DFT results

| Formula | Symmetry | Functional | N_5d(E_F) of La in states/(eV·La atom) | N_4f(E_F) of La in states/(eV·La atom) | N_4d(E_F) of Pd in states/(eV·Pd atom) | N_4s(E_F) of As in states/(eV·As atom) | N_4p(E_F) of As in states/(eV·As atom) |
|---|---|---|---|---|---|---|---|
| LaPd7As2 | I4/mmm | r²SCAN | 0.22 | 0.020 | 0.28 | 0.061 | 0.55 |